Calculations on the second transition state in the aqueous cleavage of the Si-N bond of Si(OH)3-NHSiH3 (a cluster model of silicon nitride) by OH⁻ with N(CH3)4⁺ (3 further explicit waters, etchant at 1 mol/L, its parts already together, associative path; at this point: H transfer) with B3LYP-D4/C-PCM yield an interatomic distance r(Si-N) for the bond to the departing group of 1.932 angstrom and an unsigned wavenumber of the imaginary mode of 1075 cm^-1. Calculations on the gas-phase dissociation CH2ClI → CHClI + H with CCSD(T)//ωB97X-D3(BJ) (remark: not checked against measurements) yield a dissociation energy at 0 K of 4.07 eV. Calculations on an In atom (bonded to 5 O; to 6 O without the defect; 3.71 Å from the defect) at an O vacancy (charge +2; the missing O was bonded to 2 In and 2 Zn; nearest metals In at 2.0 Å, Zn at 2.4 Å, In at 2.7 Å, Zn at 2.8 Å and In at 3.4 Å) in amorphous In-Ga-Zn oxide (In:Ga:Zn = 4:1:1) with r2SCAN (remark: such values missed their lab check, which had only other elements; a learned potential made the glass; includes a lasting rearrangement of the glass; the sign means little, as η is near 1) yield a ¹¹⁵In NMR quadrupolar coupling parameter C_Q of -101 MHz and an electric field gradient asymmetry parameter of 0.95. With PBE0-D3(BJ)//ωB97X-D3(BJ), we obtain for the gas-phase DEA reaction CrF5 + e⁻ → CrF4⁻ + F (remark: not checked against measurements) a reaction threshold energy from thermochemistry at 0 K of -2.09 eV. Calculations on YRh3C in No. 221 (r2SCAN structure) with LAK + Boltzmann transport with a constant mean free path (remark: not checked against measurements) yield a transverse orbital magnetoresistance ratio averaged over three axes for field times mean free path of 100 T nm of 0.88 %, a transverse orbital magnetoresistance ratio averaged over three axes for field times mean free path of 1000 T nm of 51 %, an orbital Δρ∥/ρ0 averaged over three axes at Bℓ = 100 T·nm of 0.092 % and an orbital Δρ∥/ρ0 averaged over three axes at Bℓ = 1000 T·nm of 1.2 %. With PBE0-D3(BJ)/SMD//B3LYP-D4 with no outer waters, we obtain for the aqueous equilibrium [MoO4]²⁻ + C2H2O4 ⇌ [MoO3(C2O4)]²⁻ + H2O (ligand, in any protonation state: oxalate) (remark: not checked against measurements, and ωB97M-V/SMD's mean absolute error on binding constants is 8.1 log units) a log10(Keq) at T = 25 °C of 13.0. With HISS + transition-state theory with a kT/h prefactor, we obtain for normal In-O bond near the interface of a-Al2O3 on a-InGaZn4O7 (2.0 Å into the amorphous InGaZn4O7 from interface 2, total charge 0, reaction: In-O + H2O → In-OH + H-O) (remark: one path at one site in one model; more than one step, with one saddle converged; not checked against measurements) a lg(kf/s⁻¹), ZPE-corrected, at 125 °C of 6.5, a lg(kf/s⁻¹), ZPE-corrected, at 400 °C of 9.3, a zero-point-corrected log10 of the reverse reaction rate in s⁻¹ at 125 °C of 4.7 and a zero-point-corrected log10 of the reverse reaction rate in s⁻¹ at 400 °C of 8.3. With r2SCAN ΔSCF on r2SCAN+rVV10 geometries, we obtain for a Si atom (in C3H7Si; bonded to C, and to 4 Mo of the surface) of reacted Si(nPr)Cl3 (split into C3H7Si (on Mo) and 3 × Cl (on Mo)) on bare Mo(110) (coverage 0.89 per nm²) (remark: not checked against measurements; other products may be lower) a core-level Si 2p3/2 binding-energy shift (relative to Si bonded to C and 3 Cl in gaseous Si(nPr)Cl3, after adding the adsorbate-free surface's work function) of -5.75 eV, an initial-state part of the Si 2p3/2 shift (relative to Si bonded to C and 3 Cl in gaseous Si(nPr)Cl3, after adding the adsorbate-free surface's work function) of -2.39 eV and a final-state (screening) part of the Si 2p3/2 shift (relative to Si bonded to C and 3 Cl in gaseous Si(nPr)Cl3, after adding the adsorbate-free surface's work function) of -3.36 eV.